With PET-MAD corrected by r2SCAN, we obtain for PbZrO4 [P2/c] (temperature: 1600) a difference between the largest and the smallest expansion along the cell's axes, from 300 K to 1600 K, in dynamics under a potential corrected by DFT of 23.6 10⁻⁶/K.

Calculations on AlB2-type VB2 [P6/mmm] (temperature: 1600) with PET-MAD corrected by r2SCAN yield a difference between the largest and the smallest expansion along the cell's axes, from 300 K to 1600 K, in dynamics under a potential corrected by DFT of 7.0 10⁻⁶/K.